Computed values

DFT-HSE06 gives PtCoO2 (R-3m) (-2% uniaxial strain along [1-100]) a mean atomic volume of 10.1 Å³/atom.
DFT-HSE06 predicts that LuNi4Cu3O12 (Im-3) has a calculated bandgap of 0.00 eV.
AM05 predicts that MgTl2Cl2I2 (I4/mmm) (pressure: 1.5 GPa) has a calculated minimum vertical band gap of 3.083 eV.
MGGAC gives SeO2 (Aea2) (remark: doubtful) a mh* (harmonic average over directions) of 1.777 m_e.
DFT (LDA) gives KO (Cmce) (+0.75% axial strain in the [100] direction) a CBM effective mass of 0.95 m_e.
DFT-HSE06 gives Cu7Ag (Fm-3m) a mean atomic volume of 12.8 Å³/atom.
PBEsol+SOC gives MnPd (P4/mmm) (+3% biaxial strain in the (001) plane, other dimensions held) (remark: not the ground state) a net magnetic moment μ of 2.23 μ_B/atom.
DFT-r2SCAN gives ordered Sc0.6In0.4N (Immm) ((100)-plane biaxial strain: +3%) a mean atomic volume of 12.5 Å³/atom.
DFT-PBEsol predicts that Mg2SnF6 (P-62m) has an a of 5.101 angstrom, a c lattice constant of 5.407 angstrom, a calculated density of 3.833 g/cc, a mean nearest-neighbour distance of 2.054 angstrom, a shortest Sn–X distance (X in the first shell) of 2.441 angstrom and a maximum first-shell bond length around tin of 2.441 angstrom.
DFT-PBEsol predicts that hexagonal NbSi2 has a ΔHf of -0.66 eV atom⁻¹. Measurements on it find a formation enthalpy of -138 kJ/mol (298 K).
rVV10 gives C3H5AuClN (P21/m) (pressure: 1 GPa) (remark: without LO-TO splitting) a highest phonon wavenumber at q = 0 (without LO–TO splitting) of 3058 cm⁻¹.
DFT-r2SCAN predicts that AlCuNi (Imma) (pressure: 3 GPa) has a mean atomic volume of 12.1 Å³/atom.
DFT-HSE06 predicts that PrSeCl (P4/nmm) (on the lattice of PrTeCl) has a largest single-site spin moment (m_max) of 1.916 Bohr magnetons.
DFT-PBEsol predicts that ScHOSe (P21/m) (cell parameters taken from LuHOSe) has a CBM effective mass of 1.18 m_e.
DFT-HSE06 predicts that Ta4Ge3P (R-3m) has a ΔHf of -0.14 eV atom⁻¹.
PET-OMat-S (machine-learned potential) gives Pb2MgSSe2 (Cmc21) a Voigt–Reuss–Hill shear modulus of 13.43 GPa, a Young's modulus E in the Hill approximation of 34.07 GPa, a polycrystalline Poisson's ratio ν (Hill average) of 0.269, an aggregate compressional wave velocity VP of 2.627 km/s, a shear sound speed (polycrystalline) of 1.478 km/s and a θD from elastic constants of 160.6 K.